{"formula": "the aqueous equilibrium [Cr(C6H5O7)(H2O)3] ⇌ [Cr(C6H5O7)(OH)(H2O)2]⁻ + H⁺", "case": "ligand, in any protonation state: citrate", "xc": "LC-ωPBE-D3(BJ)/SMD//B3LYP-D4 with no outer waters and a literature proton hydration energy", "remark": "the same calculation in ωB97M-V/SMD missed its lab check; the method's mean absolute error on like measurements is 4.1 log units", "pKa at 25 °C": 7.4}
{"formula": "MgCl2(10-14) surface", "case": "ligand transfer Cl* + CF3COOH → CF3COO* + HCl, which hands CF3COO to a top Mg atom (originally bonded to 5 Cl), surface area of 1.56 nm² per cell", "xc": "r2SCAN+rVV10", "O-Mg distance at the transition state (a bond that the reaction forms) [Å]": 2.05, "H-Cl distance at the transition state (a bond that the reaction forms) [Å]": 1.38, "H-O distance at the transition state (a bond that the reaction breaks) [Å]": 1.49, "Cl-Mg distance at the transition state (a bond that the reaction breaks, shorter of two) [Å]": 2.63, "Cl-Mg distance at the transition state (a bond that the reaction breaks, longer of two) [Å]": 3.01, "lower bound on the transition state's imaginary frequency [cm-1]": 84}
{"formula": "cobalt (Co)", "sg": "No. 225", "case": "tin as a solute on the (111) face, unreconstructed stepped (332) slab, type-B close-packed step edge with a triangular microfacet, terraces 11.3 Å across, 7.3 Å of step per Sn atom", "xc": "r2SCAN+rVV10 on rescaled PBEsol geometries", "remark": "this method missed its lab check", "binding energy to the step (from its best terrace site to its best step site, positive if it gathers at steps) [eV]": 0.45, "change in the step energy per length (on moving the Sn from the terrace to the step) [meV/Å]": -61, "log10 of the ratio of its best step site's occupancy to its best terrace site's (dilute Boltzmann estimate at 25 °C)": 7.6, "log10 of the ratio of its best step site's occupancy to its best terrace site's (dilute Boltzmann estimate at 200 °C)": 4.8, "log10 of the ratio of its best step site's occupancy to its best terrace site's (dilute Boltzmann estimate at 400 °C)": 3.4}
{"formula": "amorphous In-Ga oxide (In:Ga = 1:5)", "case": "O atom (bonded to 3 Ga at 1.87 to 1.97 Å), defect-free, quenched sample 7", "xc": "LAK on r2SCAN geometries", "remark": "such values missed their lab check; a learned potential made the glass", "quadrupole coupling C_Q of ¹⁷O [MHz]": 4.10}
{"formula": "one Cu adatom on the Ti(0001) surface biaxially compressed by 3%", "xc": "r2SCAN+rVV10", "remark": "this method missed its lab check on metal adatoms; the clean slab's structure differs between functionals", "adsorption energy from the free atom (negative if bound) [eV]": -3.713}
{"formula": "tetragonal (P42/nmc) Hf0.5Zr0.5O2 with Sc on 12.5% of the cation sites and W on 6.25% of the cation sites", "case": "stress-free, one quasi-random Hf13Zr13Sc4W2O64 cell", "xc": "r2SCAN+rVV10", "remark": "not checked against measurements; the tetragonal cell is distorted, and is tetragonal only on average", "shortest edge of the pseudocubic cell [Å]": 5.054, "middle edge of the pseudocubic cell [Å]": 5.073, "longest edge of the pseudocubic cell [Å]": 5.233}
{"formula": "a-InZnO (In:Zn = 2:1)", "case": "In atom (bonded to 6 O at 2.15 to 2.30 Å), defect-free, melt-quenched sample 5", "xc": "r2SCAN with semicore states", "remark": "such values missed their lab check, which had only other elements; a learned potential made the glass", "quadrupole coupling C_Q of ¹¹⁵In [MHz]": 110}
{"formula": "P6_3mc ZnO with a substitutional H_O concentration of 5.9×10²⁰ cm⁻³ (1.39% of O sites)", "case": "without spin-orbit coupling, periodic arrangement of neutral dopant atoms, undoped bulk r2SCAN cell dimensions", "xc": "DFT-r2SCAN", "remark": "the same calculation in HSE06 missed its lab check", "theoretical change in the band gap on doping (between the host-like band edges) [eV]": 0.115}
{"formula": "dissociation of SiH2N(C(CH3)(NCH3))(CH3)* into Me-amd* and SiH2* on Co/Si-terminated CoSi2(110)", "case": "Me-amd: N,N'-dimethylacetamidinate", "xc": "r2SCAN+rVV10//rev-vdW-DF2", "remark": "the same calculation in rev-vdW-DF2 missed its lab check", "activation barrier from the adsorbed reactant [eV]": 0.50}
{"formula": "acac(ads) + CH3CH2OH(ads) → Hacac(ads) + CH3CH2O(ads) on Pt(111)", "case": "Hacac: acetylacetone (enol), acac: acetylacetonate", "xc": "rev-vdW-DF2", "remark": "this method missed its lab check", "activation barrier from the separately adsorbed reactants [eV]": 0.19}
{"formula": "gas-phase ion-pair formation e⁻ + NbCl5(SMe2) → NbCl4(SMe2)⁺ + Cl⁻ + e⁻", "xc": "r2SCAN-D4//ωB97X-D3(BJ)", "remark": "not checked against measurements", "thermochemical threshold energy at 0 K [eV]": 6.54}
{"formula": "titanium nitride (TiN)", "sg": "No. 225", "case": "Bi solute, chemical potentials bounded by the elemental phases or spontaneous vacancy formation, competing compounds not considered", "xc": "RPBE on r2SCAN geometries", "remark": "the same calculation in r2SCAN missed its lab check", "equilibrium activation energy of diffusion by Ti vacancies, from its most stable site (Ti-rich) [eV]": 4.58, "equilibrium activation energy of diffusion by N vacancies, from its most stable site (Ti-rich) [eV]": 4.09, "equilibrium activation energy of diffusion by Ti vacancies, from its most stable site (N-rich) [eV]": 2.81, "equilibrium activation energy of diffusion by N vacancies, from its most stable site (N-rich) [eV]": 9.39}
{"formula": "amorphous Si2N2O", "case": "reaction Si-O + CH3OH → Si-OCH3 + H-O of one molecule with one Si-O bond, at one 1.64 Å bond picked as typical, with the attacked Si bonded to 1 O and 3 N, and the leaving O to 2 Si at an angle of 114° to the bond", "xc": "PBE0-D3(BJ) on r2SCAN+rVV10 geometries", "remark": "a learned potential made the glass; the attacked bond doesn't fully break; a higher saddle may lie on the way", "theoretical gap of the cell at Γ (at the transition state) [eV]": 5.06}
{"formula": "monoclinic HfO2(-111) hydroxylated to 2.3 terminal OH/nm² and 2.3 bridging OH/nm², with 2.3 H2O/nm²", "case": "reaction O-H* + AlCl3 → O-AlCl2* + HCl (first ligand exchange), in-plane supercell area of 1.31 nm²", "xc": "r2SCAN+rVV10", "remark": "not checked against measurements; includes a rearrangement of the surface; other bonds change too", "adsorption energy before reaction (negative if bound) [eV]": -3.04}
{"formula": "freestanding Hf0.5Zr0.5O2 membrane with (010) faces and 6 cation layers, derived from the polar oIII polymorph (Pca2_1)", "case": "polar axis along c, alternating Hf and Zr planes, 4 H2O adsorbed per 27 Å² surface cell on each side", "xc": "one-shot HSE06 on r2SCAN+rVV10 orbitals and geometries", "remark": "not checked against measurements", "energy relative to the bulk monoclinic (P21/c) phase and free H2O at 0 K [meV per cation]": -115.3}
{"formula": "one Zr atom on an ideal, vacancy-free InSe ML membrane (freestanding)", "case": "TS for passing through the sheet", "xc": "r2SCAN+rVV10", "remark": "the highest hop lies on one face, not in the crossing", "distance from the sheet's mid-plane [Å]": 4.33, "Bader charge of Zr [e]": 1.02, "shortest Zr-Se distance [Å]": 2.72, "deformation energy of the sheet [eV]": 0.57}
{"formula": "gaseous S(OH)", "case": "name: hydroxosulfur", "xc": "binary-encounter-Bethe (BEB) theory on G0W0 levels//ωB97X-D3(BJ)", "remark": "not checked against measurements", "electron energy at the peak of the ionization cross section [eV]": 74}
{"formula": "gaseous CoBr2", "case": "name: cobalt dibromide", "xc": "binary-encounter-Bethe (BEB) theory on G0W0 levels//ωB97X-D3(BJ)", "remark": "not checked against measurements", "total electron-impact ionization cross section at 12 eV [Å²]": 0.407, "total electron-impact ionization cross section at 15 eV [Å²]": 2.32, "total electron-impact ionization cross section at 20 eV [Å²]": 5.09, "total electron-impact ionization cross section at 30 eV [Å²]": 8.47, "total electron-impact ionization cross section at 50 eV [Å²]": 11.0, "total electron-impact ionization cross section at 70 eV [Å²]": 11.3}
{"formula": "orthorhombic antimony selenide", "sg": "No. 62", "case": "Zr at the Sb position, Wyckoff 4c, CN = 5 (Se), d_avg = 2.84 Å", "xc": "DD-RSH-CAM", "remark": "less sure for a partly filled d or f shell; this method missed its lab check", "transition level above valence band (+1/-1) [eV]": 1.11, "transition level below conduction band (+1/-1) [eV]": 0.26}
{"formula": "conversion of adsorbed Mo(acac)3 into adsorbed Mo(CH3C(O)CC(CH3)O)(acac)2 plus adsorbed H on Mo(110) covered beforehand with 9.1 O per nm²", "case": "1.75 nm² cell, acac: acetylacetonate", "xc": "RPBE//rev-vdW-DF2", "remark": "the barrier may be too high, as the path starts above the reactants' lowest state", "energy of the transition state relative to the gas-phase reactant [eV]": 1.29, "energy of the transition state less that on the clean surface, both relative to the gas [eV]": 2.65}
{"formula": "B1 magnesium oxide", "case": "O vacancy, spin-polarized, total moment 0 μB at charge state +2 and 1 μB at charge state +1", "xc": "DD-r2SCAN", "remark": "such values missed their lab check", "relaxation energy (charge +2, from the geometry of charge +1) [eV]": 1.30, "Huang Rhys factor (charge +2, from the geometry of charge +1)": 20, "effective phonon energy (charge +2, along the +2/+1 configuration coordinate) [meV]": 60, "relaxation energy (charge +1, from the geometry of charge +2) [eV]": 1.33, "Huang Rhys factor (charge +1, from the geometry of charge +2)": 20, "effective phonon energy (charge +1, along the +2/+1 configuration coordinate) [meV]": 61}
{"formula": "amorphous In-Ga-Zn oxide (In:Ga:Zn = 3:1:1)", "case": "H atom (neighbours Zn at 1.92 Å (which has 4 O), In at 1.95 Å (5 O), In at 2.11 Å (5 O); nearest O at 2.39 and 2.39 Å) at interstitial H (charge -1; as H on metal; nearest metals Zn at 1.9 Å, In at 1.9 Å, In at 2.1 Å, In at 3.1 Å and In at 3.2 Å)", "xc": "HSE06 on r2SCAN geometries", "remark": "such values missed their lab check, which had only other elements; a learned potential made the glass; usually not the lowest form at this charge; includes a lasting rearrangement of the glass", "quadrupole coupling C_Q of ²H [MHz]": -0.028, "field-gradient asymmetry η": 0.66}
{"formula": "reaction MoH2Cp2* + H* → MoHCp2* + H2* on Si-terminated tetragonal MoSi2(112) precovered with 7.3 H per nm²", "case": "in-plane cell area 1.65 nm²", "xc": "optB88-vdW//rev-vdW-DF2", "remark": "the same calculation in rev-vdW-DF2 missed its lab check on clean surfaces' barriers; the clean surface's value is doubtful; the clean surface's cell may differ in width", "energy of the transition state less that on the clean surface, both relative to the gas [eV]": 0.31}
{"formula": "the aqueous cleavage of the Ge-Ge bond of Ge(OGeH3)(GeH3)2-GeH3 (a cluster model of germanium under its native oxide) by F⁻", "case": "3 further explicit waters, etchant at 1 mol/L, direct path with no adduct", "xc": "ωB97M-V/C-PCM//B3LYP-D4", "remark": "this method missed its lab check", "Gibbs energy of the reactant complex relative to the separated reactants (25 °C) [kJ/mol]": 38.2, "Gibbs energy of the intermediate relative to the separated reactants (with the bond broken and a new group on the center, 25 °C) [kJ/mol]": 107.9, "Gibbs energy of the second transition state relative to the separated reactants (Ge-O forms and H transfer, 25 °C) [kJ/mol]": 123.8, "Gibbs energy of the product complex relative to the separated reactants (25 °C) [kJ/mol]": 34.4}